Calculated properties

Q: What does GGA-PBEsol give for InSiGeNbO8 [I-4m2]?
A: The energy of mixing from InSi2NbO8 and InGe2NbO8 in the I-4m2 structure is 7.727 meV/atom.